Calculated properties

r2SCAN predicts that monoclinic IrPd<sub>3</sub>B<sub>2</sub> (Pm) has an average interband dielectric loss factor ε″ over the 800–2500 nm band of 24.
r2SCAN predicts that tetragonal CaAg<sub>3</sub>Au (I4mm) has an electronic density of states N(E<sub>F</sub>) with SO coupling of 0.39 per eV per atom.